DFT results

amorphous In-Ga-Zn-O (In:Ga:Zn = 1:1:2), O atom (bonded to 2 In, 1 Ga and 1 Zn; 3.37 Å from the defect) at interstitial H (charge -1; as a hydroxyl; nearest metals Zn at 2.3 Å, Zn at 2.3 Å, Ga at 2.5 Å, Ga at 2.8 Å and In at 3.0 Å) by HSE06 on r2SCAN geometries (remark: such values missed their lab check; a learned potential made the glass; metals trap two of the electrons, and in HSE06 such forms are almost never as stable as charge +1) => oxygen-17 quadrupolar coupling C_Q 2.45 MHz
dissociation of adsorbed Hf(NH)Br into adsorbed Hf(NH) and Br on the Hf/N-terminated HfN(100) surface by optB88-vdW//rev-vdW-DF2 (remark: the same calculation in rev-vdW-DF2 missed its lab check; the program warned about an electronic state) => activation energy (E$_{a}$) relative to the adsorbed reactant state 0.81 eV
amorphous SiO$_{2}$ with a surface OH concentration of 4.1 × 10¹⁴ cm⁻², etch step (*O)2SiF2 + CH2F2(g) → (*O)SiF3 + *OCH2F (CH2F2 breaking the Si-O back bond; once the site has reacted with 1 HF), at the Si that starts bonded to F at 1.57, F at 1.58, O at 1.60 and O at 1.61 Å, whose 1.61 Å bond breaks, 1.45 nm² cell by HSE06-D3(BJ)//r2SCAN+rVV10 (remark: r2SCAN+rVV10 missed its lab check on barriers; one patch of a glass that a learned potential made; one site of one small amorphous model; the surface is metastable, as it has a lower form) => energy barrier from the adsorbed reactants to the transition state 2.58 eV, E$_{TS}$ (relative to separated reactants) 2.13 eV, activation energy of the reverse reaction 2.48 eV
low-density a-InGaZnO$_{4}$ (ρ = 5.24 g/cm³), O atom (bonded to 1 In and 3 Zn; to 1 In and 2 Zn without the defect; 3.33 Å from the defect) at an O vacancy holding two H (charge +2; as one H on metal and a hydroxyl; the missing O was bonded to 2 In and 2 Zn; nearest metals Zn at 1.9 Å, Zn at 2.0 Å, In at 2.3 Å, In at 2.7 Å and Ga at 3.5 Å) by r2SCAN (remark: such values missed their lab check; a learned potential made the glass) => oxygen-17 quadrupolar coupling C_Q 2.12 MHz, quadrupole asymmetry parameter η 0.74
hafnium dioxide (space group Pca2$_{1}$, no. 29), O interstitial (O$_{\mathrm{i}}$), charge +1, spin 1/2, about C1 symmetry, nucleus: O with 1 O at 1.32 Å and 3 Hf at 2.15 to 2.85 Å, part of the defect, 1.32 Å from the atom with the most spin by HSE06 (remark: this charge is never the stable one; the electron may be partly the host's own) => local p-channel spin population (PAW-sphere projection) 0.296 electrons
gas-phase reaction MoOI4 → MoOI3 + I by a collision-limit estimate on ωB97M(2)//PBE0-D3(BJ) with Lindemann falloff (remark: not checked against measurements) => common logarithm of an upper bound to k in s⁻¹ at 300 °C, N$_{2}$ bath gas at 100 Pa 5.9
amorphous In-Ga-Zn oxide (In:Ga:Zn = 2:1:1), O atom (bonded to 2 In and 1 Zn; 3.06 Å from the defect) at an O vacancy holding one H (charge -1; as H on metal; the missing O was bonded to 3 In and 1 Zn; nearest metals Ga at 1.6 Å, In at 1.7 Å, In at 2.4 Å, Zn at 3.0 Å and In at 3.6 Å) by r2SCAN (remark: such values missed their lab check; a learned potential made the glass; metals trap two of the electrons, and in HSE06 such forms are almost never as stable as charge +1) => oxygen-17 quadrupolar coupling C_Q 4.16 MHz, quadrupole asymmetry parameter η 0.52
Li2AuGa (space group F-43m), (110) top surface, current in that plane and perpendicular to [1-10], single crystal with fully diffuse surfaces by r2SCAN + a Boltzmann size-effect model (remark: not checked against measurements; its bulk resistivity comes from a calculation that missed its lab check) => 295 K resistivity of a square nanowire, 5 nm × 5 nm cross-section 27.1 uOhm cm, 295 K resistivity of a square nanowire, 10 nm × 10 nm cross-section 17.7 uOhm cm, 295 K resistivity of a square nanowire, 20 nm × 20 nm cross-section 12.9 uOhm cm
gas-phase reaction Mo(cyclo[CH2CHCHCHCHCHCH])(CO)2 + SiH3NHSiH3 → MoH(cyclo[CH2CHCHCHCHCHCH])(N(SiH3)2)(CO)2, second reactant: a molecular model of an imide bridge; surface modeled: silicon nitride by ωB97X-D3(BJ) => S(TS) − S(separated reactants) at 298 K and 1 bar on the singlet spin surface -204.0 J/(mol K), ΔE$_{ZPE}$ (singlet TS minus separated reactants) -4.9 kJ/mol
pristine α-Al$_{2}$O$_{3}$(0001), surface Al atom (bonded to 3 O, and to C of the adsorbate; 0.3 Å above the adsorbate-free surface's top heavy atom) beside reacted AlMe2(OiPr) (split into C4H10AlO (on Al and O) and CH3 (on Al)), coverage 0.73 per nm² by r2SCAN on r2SCAN+rVV10 geometries (remark: other products may be lower) => atoms-in-molecules (AIM) charge on Al in the ground state 2.46 e, QTAIM charge of Al in the presence of the core hole, including the hole's charge 2.85 e
vanadium trialuminide (211) (space group I4/mmm, no. 139), outer planes as cut: Al/Al/V/Al at depths of 0.0/0.4/0.8/1.2 Å, axes: 3.8 × 3.8 × 8.3 Å by r2SCAN+rVV10//rev-vdW-DF2 (remark: not checked against measurements) => surface energy (at mid-range chemical potentials) 2.35 J/m²
bare WC(0001), ending in W, MoCl5 adsorbed, 0.88 nm² cell by rev-vdW-DF2//r2SCAN+rVV10 (remark: not checked against measurements; a lower, reacted state exists; the adsorbed molecule has a nearly broken bond) => non-dissociative adsorption energy (negative if bound) -5.95 eV